{"compound": "C6H8B2Te4", "space_group": "P-1, #2", "system": "P = 1 GPa", "method": "rVV10", "mean atomic volume [Å^3/atom]": 15.0}